Simulation summary

formula & space group & method & compression modulus [GPa] \\
\hline
In₂SeCl₄ & I4/mmm, #139 & PBEsol & 16 \\
LaZnSi & P6₃/mmc, #194 & PBEsol & 84 \\